## gas-phase reaction SiPh(OMe)3 → SiHPh(OMe)2 + HCHO
ωB97M-V//PBE0-D3(BJ) results
remark: not checked against measurements
reaction enthalpy at 298 K: 207.0 kJ/mol
Gibbs energy of reaction at 298 K and 1 bar: 159 kJ/mol
Gibbs energy of reaction at 500 K and 1 bar: 125 kJ/mol
Gibbs energy of reaction at 700 K and 1 bar: 91 kJ/mol

## low quartz (SiO2), Hg_Si, net spin 0 μB at charge 0 and 1 μB at charge -1, in a metastable form at charge 0
r²SCAN + one-dimensional multiphonon theory with HSE06 coupling results
remark: a lower electronic state was found; one vibration describes it poorly; other routes probably dominate; depends on where the coupling is taken; such values missed their lab check badly, and real capture can be far faster
direct multiphonon capture cross-section at 300 K (hole capture at charge -1): 8.1e-16 cm²

## the gas-phase dissociative ionization e⁻ + Ru(CO)3(CNMe) → Ru(CO)3⁺ + CNMe + 2 e⁻, CNMe: methyl isocyanide
r²SCAN-D4//ωB97X-D3(BJ) results
remark: not checked against measurements
thermochemical threshold energy at 0 K: 9.83 eV

## SiCl2OC(CH3)(CHC(CH3)(O)) adsorbed on Co/Si-terminated CoSi(100)
rev-vdW-DF2 results
Si-Cl bond length within the adsorbate: 2.10 Å

## bare Ru(0001), reaction [C2H3O2]* + Hf(NEtMe)4 → NEtMe* + [C2H3O2]Hf(NEtMe)3* (Hf(NEtMe)4 = tetrakis(ethylmethylamido)hafnium) at a full inhibitor layer of acetic acid (bound by AcOH → C2H3O2* + ½ H2; 7.6 per nm²), less one molecule per cell,, 1.57 nm² cell, gas at 10 Pa
transition-state theory on r²SCAN+rVV10 results
remark: not checked against measurements; from a constrained structure, not a true saddle; with estimated vibrations
log10 of the prefactor of the reaction from the adsorbed state in s⁻¹ (250 °C): 9.7
log10 of the rate constant of the reaction from the adsorbed state in s⁻¹ (250 °C): -15.8

## added Li atom in a-Si3N4, charge +1, Fermi level at mid-gap, mean over cells' lowest sites
DD-PBE0 on r²SCAN geometries results
remark: not checked against measurements; a learned potential made the glass; the guest binds to a flaw of the glass in some cells; the glass settled further in some cells
solution energy (against a free Li atom): -3.12 eV

## a-InGaZnO4 with 6.9 surface OH sites per nm², band of the torsion of OH bonded to Ga (mixed with the bend of OH bonded to two Zn; 2 modes per cell), 1.2 nm² cell
r²SCAN+rVV10 results
remark: not checked against measurements; one small patch, and a learned potential made the glass
infrared intensity (per cell, field normal to the surface): 25 km/mol

## rutile TiO2 with 1 In for Ti and 1 P for Ti in 8 formula units, lowest arrangement found, stress-free, space group Cm, the ideal rutile cell's axes a ≤ b
PBEsol on r²SCAN+rVV10 geometries results
remark: not checked against measurements
mean Born effective charge of In along a: 3.64 e
mean Born effective charge of In along b: 3.64 e
mean Born effective charge of In along c: 4.12 e
mean Born effective charge of O along a: -2.59 e
mean Born effective charge of O along b: -2.59 e
mean Born effective charge of O along c: -3.26 e